DFT results

Task: estimate the SG4 result for a 2D form of YGaI (P3̄m1) (1 layer).
Answer: computed band gap E_g 0.00 eV

Q: What does HSE06 give for the (100) surface of ScZrIn (I4mm) (8.2 Å film)?
A: The computed band gap E_g is 0.00 eV.

Q: What does HSE06 give for the (110) face of La₄YIn₅ (P4/mmm) (8.1 Å film)?
A: The computed band gap E_g is 0.00 eV.

Q: What does r2SCAN+SOC give for the (110) surface of Ag4TeSe5 (I4/m) (18.5 Å film)?
A: The computed band gap E_g is 0.00 eV.